## Hf3Pd4Sb4 (space group I-42m, tetragonal)
DFT-r2SCAN results
max. thickness-shear k²: 0.2 %
max. e31,f (clamped film): 0.15 C m⁻²
maximum thin-film energy harvesting figure of merit: 0.14 GPa

## SrAg2SnSe3S (space group P1, triclinic)
r²SCAN+rVV10 and r²SCAN results
max. thickness-shear k²: 3.6 %
max. e31,f (clamped film): 0.44 C m⁻²
maximum thin-film energy harvesting figure of merit: 1.2 GPa